Calculated properties

formula; symmetry; case; theory; shear modulus [GPa]; Young's modulus [GPa]
ReW2TaS8; Pmmn, #59; -; r2SCAN+rVV10; 41; 99
KMgHF2; P63/mmc; -; r2SCAN+rVV10; 34; 86
NbRbO3; P4mm, #99; -; DFT (r2SCAN); 32; 83
Ga3ZnKP4; P3m1, #156; -; DFT-PBEsol; 36; 90
GaY4Se3; I4/mmm, #139; -; DFT (r2SCAN); 48; 119
MoSr3O6; P21/c, #14; -; DFT (r2SCAN); 46; 121
MAX-phase GaZr2C; -; -; DFT (r2SCAN); 94; 230
Sn5Te6; R-3m; -; DFT (r2SCAN); 10; 28
Al9Co2Ba; P6/mmm, #191; -; DFT (r2SCAN); 70; 167
CsClF2; R-3m, #166; -; DFT (r2SCAN); 11; 28
TaScCa2O6; P21/m, #11; -; DFT (r2SCAN); 97; 243
SnAl6Ba2Te12; C2, #5; -; DFT (r2SCAN); 14; 33
Sb8Se9S3; P-1; -; r2SCAN+rVV10; 14; 35
GaZn2As5; I-42m, #121; no spin; DFT (r2SCAN); 39.5; 99.3
BiK3Te3; P213, #198; -; DFT (r2SCAN); 7; 17
Hf3As2Se9; P31m, #157; -; r2SCAN+D4; 15; 38
W2V2O11; P-1, #2; -; DFT (r2SCAN); 53; 130
Mo3Si4; I4/mmm, #139; -; DFT-PBEsol; 172; 412
VMg2LaN4; P3121, #152; -; DFT (r2SCAN); 66; 167
HgPo; Fm-3m, #225; -; r2SCAN+rVV10; 17; 46
AuPt2CaB; P4mm, #99; -; DFT (r2SCAN); 54; 146
Li2K5Te2; P4/nmm, #129; -; DFT (r2SCAN); 5; 12
HgLu2S4; Fd-3m, #227; -; DFT (r2SCAN); 25; 67
PdCuBe4; F-43m; -; DFT (r2SCAN); 107; 262
Cu2O3; R-3c, #167; -; r2SCAN+U; 97; 251
CaSb2S4; Pnma; -; r2SCAN+rVV10; 13; 33
TaSi2P4; R3m, #160; -; r2SCAN+rVV10; 38; 92
AlRu4Si3; Im-3m, #229; -; DFT (r2SCAN); 128; 332
Ti3Ta3N7; R3; -; DFT (r2SCAN); 173; 429
GaGeAsSe; P63mc, #186; -; r2SCAN+rVV10; 22; 54
Ta3B2; P4/mbm; -; DFT (r2SCAN); 200; 482
L10 IrTa; -; -; DFT (r2SCAN); 116; 308